Simulation summary

At the r2SCAN+rVV10 level, ScZr<sub>2</sub>N<sub>3</sub> (space group P-3m1) shows a shear modulus of 172 GPa and a Young's modulus of 419 GPa. According to r2SCAN+rVV10, Mo<sub>3</sub>I<sub>8</sub> (space group P2<sub>1</sub>/c) has a shear modulus of 7 GPa and a Young's modulus of 18 GPa. According to DFT (r2SCAN), indium gallium zinc oxide (space group C2/m) has a shear modulus of 63 GPa and a Young's modulus of 168 GPa. According to r2SCAN+rVV10, Ge<sub>3</sub>SbTe<sub>6</sub> (space group P2<sub>1</sub>/m) has a shear modulus of 14 GPa and a Young's modulus of 35 GPa. At the DFT (r2SCAN) level, LiCrTi<sub>2</sub>N<sub>4</sub> (space group Imma) shows a shear modulus of 183 GPa and a Young's modulus of 433 GPa. At the DFT (r2SCAN) level, L12 Cu<sub>3</sub>Au shows a shear modulus of 53 GPa and a Young's modulus of 142 GPa. As measured, Cu3Au (fcc, Fm-3m) has a Young's modulus of 114.74 GPa (polycrystal). According to DFT (r2SCAN), Cu4Mo5O17 (space group P-1) has a shear modulus of 33 GPa and a Young's modulus of 88 GPa. At the DFT (r2SCAN) level, RuSi<sub>15</sub>C<sub>16</sub> (space group I-43m) shows a shear modulus of 188 GPa and a Young's modulus of 442 GPa. According to DFT (r2SCAN), Y2Ni2Al (space group Immm) has a shear modulus of 37 GPa and a Young's modulus of 98 GPa. At the DFT (r2SCAN) level, MgZrO3 (space group P21/c) shows a shear modulus of 77 GPa and a Young's modulus of 198 GPa. At the DFT (r2SCAN) level, Sr4MgFe3O12 (space group Im-3m) shows a shear modulus of 96 GPa and a Young's modulus of 237 GPa. At the DFT (r2SCAN) level, LiCaGaN<sub>2</sub> (space group P2<sub>1</sub>/c) shows a shear modulus of 92 GPa and a Young's modulus of 218 GPa. According to DFT (r2SCAN), TiNiP<sub>2</sub> (space group Pnma) has a shear modulus of 95 GPa and a Young's modulus of 237 GPa. According to DFT (r2SCAN), BaTi<sub>2</sub>As<sub>2</sub>O (space group P4/mmm) has a shear modulus of 42 GPa and a Young's modulus of 106 GPa. According to r2SCAN+rVV10, MgCdSn<sub>2</sub>As<sub>4</sub> (space group I-4) has a shear modulus of 25 GPa and a Young's modulus of 65 GPa. At the r2SCAN+rVV10 level, Ba3MgSn3 (space group C2/m) shows a shear modulus of 21 GPa and a Young's modulus of 53 GPa. According to DFT (r2SCAN), Hf4NiBi2 (space group I4/mcm) has a shear modulus of 45 GPa and a Young's modulus of 115 GPa. At the r2SCAN+rVV10 level, IrS<sub>4</sub> (space group P2<sub>1</sub>/c) shows a shear modulus of 24 GPa and a Young's modulus of 61 GPa. According to r2SCAN+rVV10, PbMgCdO<sub>4</sub> (space group Imma) has a shear modulus of 45 GPa and a Young's modulus of 120 GPa. At the r2SCAN+rVV10 level, holmium tritelluride (space group Cmcm) shows a shear modulus of 26 GPa and a Young's modulus of 65 GPa. At the DFT (r2SCAN) level, Sc<sub>3</sub>VN<sub>4</sub> (space group Cmmm) shows a shear modulus of 175 GPa and a Young's modulus of 416 GPa. According to DFT (r2SCAN), MoGa<sub>2</sub> (space group Fddd) has a shear modulus of 67 GPa and a Young's modulus of 176 GPa. At the DFT (r2SCAN) level, TiCuGe (space group Pnma) shows a shear modulus of 65 GPa and a Young's modulus of 170 GPa. At the r2SCAN+rVV10 level, In<sub>31</sub>HfTe<sub>16</sub>S<sub>32</sub> (space group P1) shows a shear modulus of 12 GPa and a Young's modulus of 30 GPa. According to r2SCAN+rVV10, TiAl<sub>2</sub> (space group Cmmm) has a shear modulus of 91 GPa and a Young's modulus of 217 GPa. At the DFT (LDA) level, pyrite-type ZnSe2 (space group Pa-3) shows a shear modulus of 33 GPa and a Young's modulus of 86 GPa. According to DFT-PBEsol, Sc<sub>4</sub>Ge<sub>2</sub>C (space group I4/mmm) has a shear modulus of 64 GPa and a Young's modulus of 157 GPa. At the DFT-PBEsol level, ZrNbNi6 (space group P-6m2) shows a shear modulus of 88 GPa and a Young's modulus of 232 GPa. At the r2SCAN+rVV10 level, MgAl<sub>2</sub>Te<sub>4</sub> (space group I-4) shows a shear modulus of 17 GPa and a Young's modulus of 44 GPa. At the DFT (r2SCAN) level, RaSrAuSi<sub>3</sub> (space group Fmmm) shows a shear modulus of 44 GPa and a Young's modulus of 106 GPa. According to DFT (r2SCAN), Ag<sub>2</sub>MgSiSeS<sub>3</sub> (space group Cm) has a shear modulus of 17 GPa and a Young's modulus of 47 GPa. According to r2SCAN+rVV10, Ba<sub>2</sub>WO<sub>3</sub>F<sub>4</sub> (space group Cc) has a shear modulus of 32 GPa and a Young's modulus of 84 GPa.